formula, symmetry, case, method, result
As2BaCu4, "R-3m, #166", "S_As defect, on 1 of 8 sublattice sites", HSE06, substitution energy -0.15 eV
SrCaN4, C2, -, PBEsol, unit-cell edge length a 6.391 Å; b 4.006 Å; cell parameter along the c axis 6.598 Å